Computed values

Crystal	Case	Functional	Remark	O K-edge absorption onset at a cross section of 0.25 Mb [eV]	Normalized first moment of the O K-edge XAS spectrum over 528–548 eV [eV]	O K-edge NEXAFS peak position (1st of 4) [eV]	Absorption peak position E_peak at the O K edge (peak 2 of 4) [eV]	O K-edge absorption peak energy (3rd of 4 peaks) [eV]	4th peak energy in O K-XANES (of 4 peaks) [eV]
amorphous phase of InGaZnO4 (270 K/ps quench)	O atom (neighbours Zn at 1.98 Å (which has 4 O), Zn at 1.99 Å (5 O), In at 2.04 Å (4 O), Zn at 2.18 Å (4 O); 3.21 Å from the defect) at an O vacancy (charge +2; the missing O was bonded to 2 In and 1 Ga; nearest metals Ga at 1.9 Å, In at 2.4 Å, In at 2.6 Å, Ga at 3.5 Å and Ga at 3.5 Å), broadening of 1 eV, energy axis shifted so the ZnO peak matches experiment	r²SCAN with half a core hole	such values missed their lab check; a learned potential made the glass	530.44	538.66	534.9	537.8	540.8	544.1